{"formula": "CH2CHCH* → C2H2* + CH2* reaction on nickel-terminated δ-Ni2Si(100) (axes b < a < c)", "xc": "harmonic transition-state theory on rev-vdW-DF2", "remark": "this method missed its lab check on barriers; the surface itself rearranges", "log10 of the forward rate constant in s⁻¹ (200 °C)": 0.7, "log10 of the forward rate constant in s⁻¹ (300 °C)": 2.7, "log10 of the forward rate constant in s⁻¹ (400 °C)": 4.2, "log10 of the backward rate constant in s⁻¹ (300 °C, per site at unit coverages)": 7.2}
{"formula": "reaction AlCpCl* → AlCl* + (Cp)* on Al-terminated γ-TiAl(110)", "xc": "harmonic transition-state theory on rev-vdW-DF2", "remark": "this method missed its lab check on barriers; the saddle has no imaginary mode on a rigid slab", "log10 of the forward rate constant in s⁻¹ (200 °C)": 8.4, "log10 of the forward rate constant in s⁻¹ (300 °C)": 9.1, "log10 of the forward rate constant in s⁻¹ (400 °C)": 9.7, "log10 of the backward rate constant in s⁻¹ (300 °C, per site at unit coverages)": 10.6}
{"formula": "the reaction MoO2I2* → MoOI2* + O* on Mo(321)", "xc": "harmonic transition-state theory on optB88-vdW//rev-vdW-DF2", "remark": "the same calculation in rev-vdW-DF2 missed its lab check on barriers; it probably has a faster way to split; further bonds break past the saddle", "log10 of the forward rate constant in s⁻¹ (200 °C)": 10.9, "log10 of the forward rate constant in s⁻¹ (300 °C)": 11.2, "log10 of the forward rate constant in s⁻¹ (400 °C)": 11.4, "log10 of the reaction probability per collision from the gas (300 °C)": 0.0}
{"formula": "reaction TiCpCl3* + H* → TiCl3* + CpH* on Si-terminated C49-TiSi2(021) (axes a < c < b)", "xc": "harmonic transition-state theory on rev-vdW-DF2", "remark": "this method missed its lab check on barriers; only an estimate, as no saddle converged", "log10 of the forward rate constant in s⁻¹ (200 °C, per site at unit coverages)": -0.3, "log10 of the forward rate constant in s⁻¹ (300 °C, per site at unit coverages)": 2.1, "log10 of the forward rate constant in s⁻¹ (400 °C, per site at unit coverages)": 3.7}
{"formula": "surface decomposition of SiHCl2* to SiCl2* + H* on the Si termination of Mo3Si(110)", "xc": "harmonic transition-state theory on RPBE//rev-vdW-DF2", "log10 of the forward rate constant in s⁻¹ (200 °C)": 7.7, "log10 of the forward rate constant in s⁻¹ (300 °C)": 8.7, "log10 of the forward rate constant in s⁻¹ (400 °C)": 9.3, "log10 of the backward rate constant in s⁻¹ (300 °C, per site at unit coverages)": 11.8}
{"formula": "dissociation of adsorbed Ru(CH3C(O)CHC(CH2)O) into Ru* and CH3C(O)CHC(CH2)O* on Ru(10-11)", "xc": "harmonic transition-state theory on RPBE//rev-vdW-DF2", "log10 of the forward rate constant in s⁻¹ (200 °C)": 5.1, "log10 of the forward rate constant in s⁻¹ (300 °C)": 6.5, "log10 of the forward rate constant in s⁻¹ (400 °C)": 7.5, "log10 of the backward rate constant in s⁻¹ (300 °C, per site at unit coverages)": 5.2}
{"formula": "H loss from adsorbed MoO(NH)(OH) to give MoO(OH)N* and H* on β-Mo2N(001) with Mo/N termination", "xc": "harmonic transition-state theory on rev-vdW-DF2", "remark": "this method missed its lab check on barriers", "log10 of the forward rate constant in s⁻¹ (200 °C)": 4.7, "log10 of the forward rate constant in s⁻¹ (300 °C)": 6.2, "log10 of the forward rate constant in s⁻¹ (400 °C)": 7.2, "log10 of the backward rate constant in s⁻¹ (300 °C, per site at unit coverages)": 2.7}
{"formula": "elementary step RhH(PF3)2* → Rh(PF3)2* + H* on the Si-terminated (011) surface of MnP-type RhSi (axes b < a < c)", "xc": "harmonic transition-state theory on RPBE//rev-vdW-DF2", "log10 of the forward rate constant in s⁻¹ (200 °C)": 9.6, "log10 of the forward rate constant in s⁻¹ (300 °C)": 10.3, "log10 of the forward rate constant in s⁻¹ (400 °C)": 10.8, "log10 of the backward rate constant in s⁻¹ (300 °C, per site at unit coverages)": 11.6}
{"formula": "reaction Ru(cyclo[C(CHCH3)CHCHCHCH])(EtCp)* → Ru(EtCp)* + cyclo[C(CHCH3)CHCHCHCH]* on Al-terminated RuAl(100)", "xc": "harmonic transition-state theory on RPBE//rev-vdW-DF2", "remark": "a bond is so stretched that an adsorbate may be little more than its pieces", "log10 of the forward rate constant in s⁻¹ (200 °C)": 12.4, "log10 of the forward rate constant in s⁻¹ (300 °C)": 12.4, "log10 of the forward rate constant in s⁻¹ (400 °C)": 12.5}
{"formula": "surface decomposition of NiI2* to NiI* + I* on the Si termination of NiSi2(111)", "xc": "harmonic transition-state theory on r2SCAN+rVV10//rev-vdW-DF2", "remark": "the same calculation in rev-vdW-DF2 missed its lab check on barriers", "log10 of the forward rate constant in s⁻¹ (200 °C)": 10.7, "log10 of the forward rate constant in s⁻¹ (300 °C)": 11.0, "log10 of the forward rate constant in s⁻¹ (400 °C)": 11.2, "log10 of the backward rate constant in s⁻¹ (300 °C, per site at unit coverages)": 6.1}
{"formula": "the reaction CH3CO* → CH3C* + O* on Co(0001)", "xc": "harmonic transition-state theory on r2SCAN+rVV10//rev-vdW-DF2", "remark": "the same calculation in rev-vdW-DF2 missed its lab check on barriers", "log10 of the forward rate constant in s⁻¹ (200 °C)": 6.2, "log10 of the forward rate constant in s⁻¹ (300 °C)": 7.4, "log10 of the forward rate constant in s⁻¹ (400 °C)": 8.2, "log10 of the backward rate constant in s⁻¹ (300 °C, per site at unit coverages)": 2.8}
{"formula": "reaction Si3H8* + Cl* → SiH3SiH2SiH2* + HCl* on Mo/Si-terminated tetragonal MoSi2(110)", "xc": "harmonic transition-state theory on r2SCAN+rVV10//rev-vdW-DF2", "remark": "the same calculation in rev-vdW-DF2 missed its lab check on barriers; an adsorbate has partly split", "log10 of the forward rate constant in s⁻¹ (200 °C, per site at unit coverages)": 0.9, "log10 of the forward rate constant in s⁻¹ (300 °C, per site at unit coverages)": 3.0, "log10 of the forward rate constant in s⁻¹ (400 °C, per site at unit coverages)": 4.5}
{"formula": "reaction Al(C2H5)(EtCp)* → Al(C2H5)* + (EtCp)* on Al/Ni-terminated NiAl(110)", "xc": "harmonic transition-state theory on rev-vdW-DF2", "remark": "this method missed its lab check on barriers", "log10 of the forward rate constant in s⁻¹ (200 °C)": 8.8, "log10 of the forward rate constant in s⁻¹ (300 °C)": 9.4, "log10 of the forward rate constant in s⁻¹ (400 °C)": 9.9, "log10 of the backward rate constant in s⁻¹ (300 °C, per site at unit coverages)": 9.3}
{"formula": "H-elimination step cyclo[CH2CH2CH2CH2CH2CH2]* → cyclo[CH2CH2CH2CH2CH2CH]* + H* on an W(110) slab", "xc": "harmonic transition-state theory on RPBE//rev-vdW-DF2", "remark": "the reactant is unbound in this method, so this means little", "log10 of the forward rate constant in s⁻¹ (200 °C)": 3.9, "log10 of the forward rate constant in s⁻¹ (300 °C)": 5.4, "log10 of the forward rate constant in s⁻¹ (400 °C)": 6.5}
{"formula": "surface reaction RhCl(PF3)(ads) → RhCl(ads) + PF3(ads) on CN-covered Rh(111) (2.0 CN per nm²)", "case": "simulation cell of 1.01 nm² in the surface plane", "xc": "harmonic transition-state theory on RPBE//rev-vdW-DF2", "remark": "the barrier may be too high, as the path starts above the reactants' lowest state", "log10 of the forward rate constant in s⁻¹ (200 °C)": -0.1, "log10 of the forward rate constant in s⁻¹ (300 °C)": 2.2, "log10 of the forward rate constant in s⁻¹ (400 °C)": 3.8, "log10 of the backward rate constant in s⁻¹ (300 °C, per site at unit coverages)": -2.1}
{"formula": "CNCNC(a) → CNC(a) + CN(a) on the nickel (111) surface", "xc": "harmonic transition-state theory on rev-vdW-DF2", "remark": "this method missed its lab check on barriers", "log10 of the forward rate constant in s⁻¹ (200 °C)": 6.5, "log10 of the forward rate constant in s⁻¹ (300 °C)": 7.7, "log10 of the forward rate constant in s⁻¹ (400 °C)": 8.6, "log10 of the backward rate constant in s⁻¹ (300 °C, per site at unit coverages)": 6.1}
{"formula": "Al(C2H5)3* + RhCl(CO)2* → Al(C2H5)3Cl* + Rh(CO)2* on RhAl(110) (Al/Rh termination)", "xc": "harmonic transition-state theory on optB88-vdW//rev-vdW-DF2", "remark": "the same calculation in rev-vdW-DF2 missed its lab check on barriers; a lower path, on which other bonds change too, may exist", "log10 of the forward rate constant in s⁻¹ (200 °C, per site at unit coverages)": 9.6, "log10 of the forward rate constant in s⁻¹ (300 °C, per site at unit coverages)": 10.2, "log10 of the forward rate constant in s⁻¹ (400 °C, per site at unit coverages)": 10.7, "log10 of the backward rate constant in s⁻¹ (300 °C, per site at unit coverages)": 7.2}
{"formula": "H2O* + I* → HI* + OH* on Si-terminated NbSi2(10-12)", "xc": "harmonic transition-state theory on optB88-vdW//rev-vdW-DF2", "remark": "the same calculation in rev-vdW-DF2 missed its lab check on barriers", "log10 of the forward rate constant in s⁻¹ (200 °C, per site at unit coverages)": 5.6, "log10 of the forward rate constant in s⁻¹ (300 °C, per site at unit coverages)": 6.6, "log10 of the forward rate constant in s⁻¹ (400 °C, per site at unit coverages)": 7.4, "log10 of the backward rate constant in s⁻¹ (300 °C, per site at unit coverages)": 10.7}
{"formula": "surface decomposition of SiCl3I* to SiCl2I* + Cl* on the Si termination of TaSi2(10-12)", "xc": "harmonic transition-state theory on r2SCAN+rVV10//rev-vdW-DF2", "remark": "the same calculation in rev-vdW-DF2 missed its lab check on barriers", "log10 of the forward rate constant in s⁻¹ (200 °C)": 7.2, "log10 of the forward rate constant in s⁻¹ (300 °C)": 8.1, "log10 of the forward rate constant in s⁻¹ (400 °C)": 8.7, "log10 of the backward rate constant in s⁻¹ (300 °C, per site at unit coverages)": -3.5, "log10 of the reaction probability per collision from the gas (300 °C)": -4.7}
{"formula": "reaction of adsorbed SiH4 with adsorbed Cl to form adsorbed SiH3 and HCl on the Si-terminated (210) surface of TiSi (lattice constants b < c < a)", "xc": "harmonic transition-state theory on optB88-vdW//rev-vdW-DF2", "remark": "the same calculation in rev-vdW-DF2 missed its lab check on barriers; only an estimate, as no saddle converged", "log10 of the forward rate constant in s⁻¹ (200 °C, per site at unit coverages)": -0.3, "log10 of the forward rate constant in s⁻¹ (300 °C, per site at unit coverages)": 2.3, "log10 of the forward rate constant in s⁻¹ (400 °C, per site at unit coverages)": 4.2, "log10 of the backward rate constant in s⁻¹ (300 °C, per site at unit coverages)": 12.4}
{"formula": "decomposition of surface-bound CHOH to HCO* and H* on Ru/Si-terminated CsCl-type RuSi (110)", "xc": "harmonic transition-state theory on r2SCAN+rVV10//rev-vdW-DF2", "remark": "the same calculation in rev-vdW-DF2 missed its lab check on barriers", "log10 of the forward rate constant in s⁻¹ (200 °C)": 7.6, "log10 of the forward rate constant in s⁻¹ (300 °C)": 8.5, "log10 of the forward rate constant in s⁻¹ (400 °C)": 9.2, "log10 of the backward rate constant in s⁻¹ (300 °C, per site at unit coverages)": 6.1}
{"formula": "the reaction CHCHCHCHC* → CCHCHCHC* + H* on Al-terminated θ-CuAl2(001)", "xc": "harmonic transition-state theory on r2SCAN+rVV10//rev-vdW-DF2", "remark": "the same calculation in rev-vdW-DF2 missed its lab check on barriers", "log10 of the forward rate constant in s⁻¹ (200 °C)": 4.3, "log10 of the forward rate constant in s⁻¹ (300 °C)": 6.0, "log10 of the forward rate constant in s⁻¹ (400 °C)": 7.1, "log10 of the backward rate constant in s⁻¹ (300 °C, per site at unit coverages)": 6.4}
{"formula": "reaction CH2CHCH2* → CH2CH* + CH2* on Si-terminated PtSi(011) (axes b < a < c)", "xc": "harmonic transition-state theory on optB88-vdW//rev-vdW-DF2", "remark": "the same calculation in rev-vdW-DF2 missed its lab check on barriers", "log10 of the forward rate constant in s⁻¹ (200 °C)": -5.8, "log10 of the forward rate constant in s⁻¹ (300 °C)": -2.3, "log10 of the forward rate constant in s⁻¹ (400 °C)": 0.2, "log10 of the backward rate constant in s⁻¹ (300 °C, per site at unit coverages)": 2.3}
{"formula": "the reaction cyclo[CH2CH2CHCHCH2CHCHCH]* → cyclo[CCH2CH2CHCHCHCH2CH]* + H* on Al/Ir-terminated IrAl(110)", "xc": "harmonic transition-state theory on r2SCAN+rVV10//rev-vdW-DF2", "remark": "the same calculation in rev-vdW-DF2 missed its lab check on barriers", "log10 of the forward rate constant in s⁻¹ (200 °C)": 10.5, "log10 of the forward rate constant in s⁻¹ (300 °C)": 10.9, "log10 of the forward rate constant in s⁻¹ (400 °C)": 11.2, "log10 of the backward rate constant in s⁻¹ (300 °C, per site at unit coverages)": 6.3}